First-principles data

Si-rich a-SiN:H with 13 at.% H (Si₅₂N₅₆H₁₆ model), reaction Si-Si + NH3 → Si-NH2 + H-Si of one molecule with one Si-Si bond, attack on Si bonded to 3 N and 1 Si at one representative 2.34 Å bond, displacing Si bonded to 2 N and 2 Si at 98°, 118° and 121° to the breaking bond
functional: transition-state theory on r²SCAN+rVV10
remark: not checked against measurements; the glass is a bond-switching model; other bonds change too; may be several orders of magnitude too high; includes the molecule's move from another atom, where it may react more easily; leaves out any barrier to the bond's final parting; no tunnelling or back reaction
base-10 logarithm of the unimolecular rate constant in s⁻¹ for reaction of the pre-reactive complex at 25 °C: -7.4

amorphous-phase HfO₂, θ(F) = 6.7 nm⁻², ligand transfer F* + GeCl4 → Cl* + GeFCl3, which hands Cl to a top Hf atom (originally bonded to 5 F and 1 O), periodic surface cell, 1.19 nm² in area
functional: transition-state theory on HSE06-D3(BJ)//r²SCAN+rVV10
remark: r2SCAN+rVV10 missed its lab check on barriers; one patch of a glass that a learned potential made; the barrier may be largely the molecule's release from another site; the products lie above the transition state; the surface is metastable, as it has a lower form
log10 of the pseudo-first-order rate constant in s⁻¹ per free site, from the gas at 1 Torr and 150 °C: -2.5
log10 of the pseudo-first-order rate constant in s⁻¹ per free site, from the gas at 1 Torr and 250 °C: -2.0
log10 of the pseudo-first-order rate constant in s⁻¹ per free site, from the gas at 1 Torr and 350 °C: -1.6
log10 of the rate constant (s⁻¹) from the adsorbed state at 150 °C: -0.1
log10 of the rate constant (s⁻¹) from the adsorbed state at 250 °C: 2.1
log10 of the rate constant (s⁻¹) from the adsorbed state at 350 °C: 3.7

short-circuited Ru(0001)/HfO₂(111)/Ru(0001) capacitor with a polar Pca2_1 film, 6 cation planes thick, hcp Ru strained to fit the film, abrupt single-domain model, polarization counted from cubic fluorite, with 1/2 H added for each outermost cation at its top interface, at the top electrode
functional: TASK on r²SCAN+rVV10 geometries
remark: the same calculation in r2SCAN+rVV10 missed its lab check; includes any change in the interface's bonding
n-type SBH difference between polarization states (away from minus toward the electrode): 0.08 eV

gaseous InCp3, name: tris(cyclopentadienyl)indium
functional: binary-encounter-Bethe (BEB) theory on Hartree-Fock orbitals with an ωB97M-V threshold
remark: not checked against measurements
total electron ionization cross section at 70 eV: 36.7 Å²
total electron ionization cross section at 100 eV: 35.6 Å²
total electron ionization cross section at 200 eV: 28.3 Å²
total electron ionization cross section at 500 eV: 16.7 Å²
total electron ionization cross section at 1000 eV: 10.1 Å²